compound	space group	case	functional	result
(010)-oriented Sn$_{2}$CdSeTe$_{2}$ surface	P2$_{1}$/m, #11	6.6 Å thin film	PBE	mean distance to the nearest neighbour 2.769 Å; distance between the film's outermost nuclei 4.944 Å; shortest distance between two atoms 2.541 Å
TaW2	Fmmm	(001) surface, 6.8 Å film	PBEsol	mean distance to the nearest neighbour 2.741 Å; distance between the film's outermost nuclei 4.461 Å; shortest distance between two atoms 2.741 Å
(010)-oriented Ga$_{5}$P$_{2}$As$_{2}$Sb surface	Cm, #8	4.0 Å thin film	PBEsol	mean distance to the nearest neighbour 2.353 Å; distance between the film's outermost nuclei 3.139 Å; shortest distance between two atoms 2.290 Å
(10$\bar{1}$0)-oriented LiPt$_{2}$Sn surface	P6$_{3}$/mmc, #194	11.7 Å thin film	PBE	mean distance to the nearest neighbour 2.674 Å; distance between the film's outermost nuclei 10.06 Å; shortest distance between two atoms 2.586 Å
(100)-oriented ScTaB$_{2}$ surface	Pmn2$_{1}$, #31	9.4 Å thin film	PBEsol	mean distance to the nearest neighbour 2.070 Å; distance between the film's outermost nuclei 8.268 Å; shortest distance between two atoms 1.736 Å
(100)-oriented ThCr2Si2-type BaPd$_{2}$As$_{2}$ surface	I4/mmm, #139	4.5 Å thin film	PBE	mean distance to the nearest neighbour 2.622 Å; distance between the film's outermost nuclei 2.380 Å; shortest distance between two atoms 2.509 Å
Ga$_{6}$Se$_{3}$Te$_{2}$S	-	2D sheet	PBEsol	mean distance to the nearest neighbour 2.454 Å; height between the outermost atoms 4.994 Å; lattice constant a 6.620 Å; mean distance from S to its 3 nearest neighbours 2.344 Å; mean distance from Te to its 3 nearest neighbours 2.639 Å
Si2GeN4	P21/m	(010) surface, 7.4 Å film	PBEsol	mean distance to the nearest neighbour 1.708 Å; distance between the film's outermost nuclei 6.520 Å; shortest distance between two atoms 1.610 Å
In$_{3}$Ga$_{3}$Se$_{2}$Te$_{4}$	Cm, #8	2D sheet, 2-layer stack	r2SCAN+D3(BJ)	mean distance to the nearest neighbour 2.611 Å; height between the outermost atoms 13.03 Å; mean spacing of the layers 7.673 Å
(11$\bar{2}$0)-oriented Li$_{3}$ZnSn surface	R3m, #160	6.8 Å thin film	PBE	mean distance to the nearest neighbour 2.721 Å; distance between the film's outermost nuclei 5.344 Å; shortest distance between two atoms 2.601 Å
(010)-oriented TiGeSi surface	Imm2, #44	5.2 Å thin film	PBE	mean distance to the nearest neighbour 2.652 Å; distance between the film's outermost nuclei 3.537 Å; shortest distance between two atoms 2.619 Å
(100)-oriented Nb$_{3}$V surface	Pmma, #51	4.8 Å thin film	PBEsol	mean distance to the nearest neighbour 2.594 Å; distance between the film's outermost nuclei 2.911 Å; shortest distance between two atoms 2.440 Å